Calculated properties

LDA run on Ag1 Br5 Cl1 Na2 Tl1 in P1, #1 finished: enthalpy of mixing ΔH_mix from the R3 end members Na2AgTlCl6 and Na2AgTlBr6 = 2.105 meV/atom